[r2SCAN meta-GGA] Pt5GeAs (space group P4/mmm): L* value = 84, a* = -2, b* (CIELAB color) = 1, C* = 2
[r2SCAN meta-GGA] Ag4AuCa (space group F-43m, #216): L* value = 86, a* = 1, b* (CIELAB color) = 9, C* = 9
[r²SCAN+U] delafossite CuEuO2: L* value = 39, a* = 2, b* (CIELAB color) = -9, C* = 9
[r2SCAN meta-GGA] CdSc5Zn4 (space group P4/mmm, #123): L* value = 75, a* = 0.00, b* (CIELAB color) = 3, C* = 3
[r2SCAN meta-GGA] CuRhTiZn (space group I-4m2, #119): L* value = 78, a* = 2, b* (CIELAB color) = 1, C* = 2
[r2SCAN meta-GGA] AuMgMn2N (space group P4/mmm, #123): L* value = 73, a* = 0.00, b* (CIELAB color) = 3, C* = 3
[r2SCAN meta-GGA] YMgPd2Ga2 (space group P-3m1): L* value = 84, a* = 4, b* (CIELAB color) = 27, C* = 28
[r²SCAN+rVV10] Pt3STe4Y8 (space group R-3m, #166): L* value = 58, a* = -3, b* (CIELAB color) = -9, C* = 9
[r2SCAN meta-GGA] InRhZn2 (space group I-4m2, #119): L* value = 74, a* = 0.00, b* (CIELAB color) = -2, C* = 2
[r2SCAN meta-GGA] B2CY (space group P42/mbc, #135): L* value = 64, a* = 2, b* (CIELAB color) = 7, C* = 7
[r2SCAN meta-GGA] BaCoGa3 (space group Pm-3m): L* value = 76, a* = 3, b* (CIELAB color) = -5, C* = 6
[r2SCAN meta-GGA] BiGa3 (space group Pm-3m, #221): L* value = 92, a* = 4, b* (CIELAB color) = 0.00, C* = 4
[r²SCAN+rVV10] Ni5SiS2 (space group I4/mmm): L* value = 82, a* = 1, b* (CIELAB color) = 2, C* = 2
[r2SCAN meta-GGA] Y3Pd7Ag2 (space group R-3m): L* value = 81, a* = 0.00, b* (CIELAB color) = 0.00, C* = 0.00
[r2SCAN meta-GGA] AsSbU (space group P4/nmm, #129): L* value = 77, a* = 0.00, b* (CIELAB color) = 3, C* = 3
[r2SCAN meta-GGA] Ru6ScZr5 (space group Cmmm, #65): L* value = 76, a* = 4, b* (CIELAB color) = 2, C* = 4